Calculated properties

Calculations on the saddle point for the gas-phase WH(CH3)5 + H2 → WH2(CH3)4 + CH4 protonolysis reaction (singlet path) with ωB97X-D3(BJ) yield a d(H–C) of the forming bond of 1.56 angstrom and a forming-bond H-C Mayer BO of 0.24. Calculations on gaseous InBr3(OMe2) (name: tribromo(dimethyl ether)indium) with G0W0@ωB97X-D3(BJ)//ωB97X-D3(BJ) (remark: not checked against measurements) yield a negative of the energy of occupied level 8 relative to vacuum, counted from the highest, degenerate levels grouped of 14.6 eV, a negative of the energy of occupied level 9 relative to vacuum, counted from the highest, degenerate levels grouped of 15.0 eV, a negative of the energy of occupied level 10 relative to vacuum, counted from the highest, degenerate levels grouped of 15.6 eV, a negative of the energy of occupied level 11 relative to vacuum, counted from the highest, degenerate levels grouped of 17.7 eV, a negative of the energy of occupied level 12 relative to vacuum, counted from the highest, degenerate levels grouped of 17.7 eV and a negative of the energy of occupied level 13 relative to vacuum, counted from the highest, degenerate levels grouped of 18.1 eV. With r²SCAN with HSE06 band edges + a polaron self-interaction correction, we obtain for a substitutional calcium impurity at the scandium site in cubic scandia in Ia-3 (on the 8a site with 6 O neighbours at a mean 2.12 Å) (remark: a charge may not be stable; the host's gap may be too narrow; the carriers probably lie mostly on the host's atoms; this method missed its lab check) a (0/1-) defect level above the top of the valence band of 0.89 eV and a (0/1-) defect level below the bottom of the conduction band of 4.81 eV. Calculations on Ta substituting for Si at the coincidence interface of Si-terminated CoSi2(111) with two sheets of graphene (substituting on the most compressed Si site, one solute atom per 1.10 nm², matched at 3:7 surface cells, rotated by 10.9°, graphene strained by 0.1% and 0.1%) with r²SCAN+rVV10 (remark: not checked against measurements; an idealized interface, with no sites tried inside the graphene) yield a solute segregation energy, referenced to a substitutional site in bulk CoSi2 (negative values favour segregation) of -0.29 eV. Calculations on the wet-chemical oxidation of the germanium–silicon bond in Ge(GeH3)(SiH3)(OH)–SiH3 (SiGe cluster model) by aqueous peracetic acid (3 further explicit waters, etchant at 1 mol/L, multistep oxidation) with PBE0-D3(BJ)/SMD//B3LYP-D4 (remark: this method missed its lab check; the vibrations don't confirm a saddle) yield a G(TS1) − G(separated reactants) for Si–O formation at 25 °C of 72.0 kJ mol⁻¹. With LDA on r²SCAN+rVV10 geometries, we obtain for a shorted FeCAP made of (001)-oriented Pca21 Hf0.5Zr0.5O2 and W(110) electrodes (8 cation planes thick, ordered alloy, bcc W strained to fit the film, abrupt single-domain model, polarization counted from cubic fluorite, with Mg in place of all the outermost cations and 1 O removed for each outermost cation at its top interface, polarized toward the top interface) (remark: not checked against measurements; the film became distorted at an interface) a ΔΦBn (top interface, vs. stoichiometric interface) of 0.27 eV. Calculations on the nitrogen vacancy with an added hydrogen atom near the interface of Si3N4 deposited on the polar faces of Al0.25Ga0.75N (1.4 Å into the Al0.25Ga0.75N from interface 1, the metal face, (0001), of Al0.25Ga0.75N against Si3N4) with HISS (remark: one site in one model; one charge is only metastable; the same calculation in HSE06 missed its lab check) yield a (0/-1) charge transition level above the VBM of Al0.25Ga0.75N of 4.71 eV and a (-1/-2) charge transition level above the VBM of Al0.25Ga0.75N of 5.08 eV. With rev-vdW-DF2 on r²SCAN+rVV10 geometries, we obtain for the reaction In-O + HBr → In-Br + H-O of one molecule with one In-O bond in amorphous InGaZnO4 network (at one 2.09 Å bond picked for a low transition state, with the attacked In bonded to 5 O, and the leaving O to 1 Zn and 2 In at angles of 93° and 132° to the bond) (remark: the same calculation in r2SCAN+rVV10 missed its lab check on reaction energies; a learned potential made the glass; other bonds change too; the search is unsure in glasses with a metal; the molecule falls apart with no barrier; includes a lasting rearrangement of the glass) a net reaction energy E_rxn (reference: molecule in vacuum and empty glass matrix, negative values favorable) of 0.08 eV.